ωB97M-V//ωB97X-D3(BJ) predicts that gaseous SnHBr (name: bromohydridotin) (remark: not checked against measurements) has a vertical ionization energy of 9.15 eV, an adiabatic ionization energy of 8.93 eV, a vertical electron affinity of 1.32 eV, an adiabatic electron affinity of 1.48 eV and an anion vertical detachment energy of 1.56 eV. PBEsol gives S migration along the Σ9 (221)[11̄0] symmetrical tilt grain boundary in fcc Ag (remark: the same calculation in r2SCAN missed its lab check) an activation energy including any defect formation (along [1-10]) of 0.59 eV and an activation energy including any defect formation (along [11-4]) of 1.03 eV. r2SCAN+rVV10 predicts that HfCl4 adsorbed on diamond(100)-(2×1), with one H on each dimer atom (coverage 0.99 per nm², intact) has a deformation energy of the surface of 0.00 eV, a deformation energy of the adsorbate of 0.00 eV, an interaction energy of the deformed adsorbate and surface of -0.38 eV, a nonlocal dispersion term of the adsorption energy of -0.32 eV, a zero-point energy change on adsorption of 0.01 eV and a highest harmonic wavenumber of the adsorbate of 399 cm-1. r2SCAN + transition-state theory with r2SCAN vibrations gives aluminum-on-nickel-site plus nickel monovacancy pair in trigonal Ni₂Al₃ (P3̄m1, no. 164) (remark: this method missed its lab check on diffusion in compounds; a lower path may exist) a log10 of the defect's own diffusion coefficient in cm²/s at 300 °C (in the basal plane) of -23.0. harmonic transition-state theory on r2SCAN+rVV10//rev-vdW-DF2 gives the surface step TiF(ads) → Ti(ads) + F(ads) on C54-phase TiSi₂(111) with Si termination (remark: the same calculation in rev-vdW-DF2 missed its lab check on barriers) a log10 of the forward rate constant in s⁻¹ (200 °C) of 1.8, a log10 of the forward rate constant in s⁻¹ (300 °C) of 3.6, a log10 of the forward rate constant in s⁻¹ (400 °C) of 4.9 and a log10 of the backward rate constant in s⁻¹ (300 °C, per site at unit coverages) of 12.3. optB88-vdW//rev-vdW-DF2 predicts that the reaction Mo(acac)3(g) + 9/2 HCHO(g) → Mo(s) + 9/2 C2H2(g) + 21/2 CO(g) + 21/2 H2(g) (acac: acetylacetonate) (remark: this method missed its lab check, putting depositions too far uphill) has an electronic reaction energy of 22.54 eV, a reaction free energy with each gas at 1 bar (200 °C) of 6.05 eV, a reaction free energy with each gas at 1 bar (300 °C) of 3.21 eV and a reaction free energy with each gas at 1 bar (400 °C) of 0.35 eV. PBEsol ΔSCF on r2SCAN+rVV10 geometries predicts that a C atom (bonded to 2 H, C and Ru; one of 2 alike) of intact adsorbed tricarbonyl(2,3-dimethylbutadiene)ruthenium on clean RuAl(110) slab (coverage 1.00 per nm²) (remark: not checked against measurements; at best metastable, as a reacted form is lower) has a core-level C 1s binding-energy shift (relative to C bonded to 2 H, C and Ru in gaseous Ru(dmbd)(CO)3, after adding the adsorbate-free surface's work function) of -1.35 eV. r2SCAN+rVV10 gives an adsorbed cobalt cluster of 4 atoms on clean GaN(101̄0) (lowest heaped or upright form) a shortest Co-Co distance within the cluster of 2.23 Å, a shortest distance to a surface N atom of 1.86 Å, a net Bader charge on the cluster of 0.55 e, a net Hirshfeld spin moment on the cluster of 8.1 μB and an adhesion energy against the free cluster frozen in this shape (positive if bound) of 6.16 eV. r2SCAN-D4//ωB97X-D3(BJ) gives gaseous NbOF (name: fluorooxoniobium) (remark: not checked against measurements) a vertical ionization energy of 8.14 eV, an adiabatic ionization energy of 8.08 eV and a vertical electron affinity of 1.10 eV. PBE0-D3(BJ)//ωB97X-D3(BJ) gives the gas-phase dissociation HfCpBr3 → HfCpBr2 + Br (remark: not checked against measurements) a bond dissociation energy at 0 K of 4.32 eV. r2SCAN+rVV10 predicts that a free-standing (011) film of 8 cation layers cut from antipolar orthorhombic (Pbca) Hf0.5Zr0.5O2 (indexed on a 10.0 × 5.2 × 5.1 Å cell, Hf and Zr in alternate planes, bare) (remark: not checked against measurements) has a surface stress along the cell's 7.29 Å edge (positive if tensile) of 5.53 N/m, a surface stress perpendicular to the cell's 7.29 Å edge (positive if tensile) of -0.68 N/m and a magnitude of the shear surface stress along the cell's 7.29 Å edge of 1.70 N/m. ωB97M-V//ωB97X-D3(BJ) predicts that gaseous AlMe3(PH3) (name: trimethyl(phosphine)aluminium) has a change in the cation's energy on relaxing from the neutral's geometry of -0.95 eV. DD-r2SCAN predicts that the N self-interstitial neighboring O at the N position in 2H-AlN (in its lowest form at each charge) (remark: not checked against measurements) has a lowest principal value of the elastic dipole (positive if it expands the crystal) (charge 0) of 7.2 eV, a middle principal value of the elastic dipole (positive if it expands the crystal) (charge 0) of 12.0 eV and a highest principal value of the elastic dipole (positive if it expands the crystal) (charge 0) of 17.6 eV. r2SCAN gives a Zn atom (bonded to 4 O; 3.02 Å from the defect) at interstitial H (charge +1; as a hydroxyl; nearest metals Ga at 2.4 Å, Ga at 2.6 Å, Zn at 2.6 Å, Zn at 2.6 Å and Zn at 2.6 Å) in a-GaZnO (Ga:Zn = 1:1) (remark: such values missed their lab check; a learned potential made the glass; includes a lasting rearrangement of the glass) a quadrupole coupling C_Q of ⁶⁷Zn of -7.2 MHz and a field-gradient asymmetry η of 0.23. r2SCAN predicts that Ir (Fm-3m) (in tension along [210], other stresses relaxed) has a lowest phonon frequency (over a small supercell's wavevectors without the translations, negative if imaginary, at 5% tensile strain) of 2.34 THz and a lowest phonon frequency (over a small supercell's wavevectors without the translations, negative if imaginary, at 7.5% tensile strain) of 1.23 THz. r2SCAN + a Boltzmann size-effect model predicts that tetragonal CaCu₂Si₂ (I4/mmm, no. 139) ((101) top surface, current along [010], single crystal with fully diffuse surfaces) (remark: not checked against measurements; its bulk resistivity comes from a calculation that missed its lab check) has a thin-film resistivity at 295 K (5 nm thick) of 24.2 μΩ cm, a thin-film resistivity at 295 K (10 nm thick) of 17.0 μΩ cm and a thin-film resistivity at 295 K (20 nm thick) of 13.1 μΩ cm.